First-principles data

1. CHCH2CCCH* → CH2CCCH* + CH* on Rh(211): optB88-vdW//rev-vdW-DF2 (remark: the same calculation in rev-vdW-DF2 missed its lab check) ETS − EIS, with the adsorbed reactant as initial state 0.81 eV
2. the reaction RuCp2* → Ru(Cp)* + (Cp)* on Ru(0001): r²SCAN+rVV10//rev-vdW-DF2 (remark: the same calculation in rev-vdW-DF2 missed its lab check; the saddle is mainly another motion than the bond's breaking) ETS − EIS, with the adsorbed reactant as initial state 1.26 eV, energy of the activated complex relative to the reactant in the gas phase -0.20 eV
3. elementary step SiHF2* + * → SiHF* + F* on Mo(321): RPBE//rev-vdW-DF2 ETS − EIS, with the adsorbed reactant as initial state 0.28 eV
4. elementary step CCH2OH* + * → CCHOH* + H* on Ir(111): r²SCAN+rVV10//rev-vdW-DF2 (remark: the same calculation in rev-vdW-DF2 missed its lab check) ETS − EIS, with the adsorbed reactant as initial state 0.43 eV